First-principles data

clean GaAs(001)-c(4×4)β, strained by −3.0% in its plane, neutral Si atom on Ga's site, 1.20 nm² cell | RPBE//r²SCAN+rVV10 (remark: r2SCAN+rVV10 missed its lab check) | energy change on moving the solute from the ninth to the third atomic layer (negative if favourable): -0.67 eV | segregation energy from the ninth to the fifth atomic layer (negative if favorable): -0.27 eV | E_seg from atomic layer 9 to atomic layer 7 (negative if favourable): -0.10 eV
clean (001) surface of AlAs in the c(4×4)β structure, neutral Si atom on Al's site, 1.28 nm² cell | r²SCAN+rVV10 (remark: this method missed its lab check) | energy change on moving the solute from the ninth to the third atomic layer (negative if favourable): -1.01 eV | segregation energy from the ninth to the fifth atomic layer (negative if favorable): -0.42 eV | E_seg from atomic layer 9 to atomic layer 7 (negative if favourable): -0.22 eV